First-principles data

Formula; Symmetry; Method; Atomic volume [Å^3/atom]
Zr15NbO32; P1; r²SCAN; 11.8
Rb2InGe4As7; Pmn2_1; r2SCAN+rVV10; 27.8